Compound, System, Method, Mean Si–Ga distance over 4 neighbors of the defect Si atom in a 64-site cell with one k-point [Å]
ZB GaAs, "silicon atom occupying an arsenic lattice site neighboring a tellurium atom occupying an arsenic lattice site, charge state 0, Cs symmetry", RPBE at r2SCAN's lattice, 2.360